HSE06 gives a substitutional Se impurity at the Cl site in Sn2F3Cl (space group P2_13) (on 1 of 4 sublattice sites) a calculated widest DOS gap near the Fermi level EF of 3.146 eV, a calculated energy separation between the highest filled and lowest empty states of 0.000 eV, a net μ_spin per cell of 1 μB and a maximum site-projected spin moment of 0.355 μB.

PBEsol predicts that Al4FeMnMo6C4 (space group Cm) has a magnetic moment per atom of 0.14 μB per atom.

MACE-MPA-0 (machine-learned potential) predicts that Ni2Co3Fe3 (space group R-3m) has a formation energy from the elements of 0.05 eV per atom.

PBEsol predicts that the (11-20) surface plane of IrKSe2 (space group R-3m) (thickness t = 11.6 Å) has a surface formation energy of 0.84 J/m^2.